SrCa2Cd2S5(10-17) slab in R3m by r2SCAN+rVV10 => surface energy 0.68 J/m²
BaRh2P4 in I4/mmm, (312) surface by DFT-r2SCAN => surface energy 0.82 J/m²
MgNi3B2(10-11) slab in P6222, no spin by DFT-r2SCAN => surface energy 2.39 J/m²
MgS(110) slab in P4 by DFT-r2SCAN => surface energy 0.59 J/m²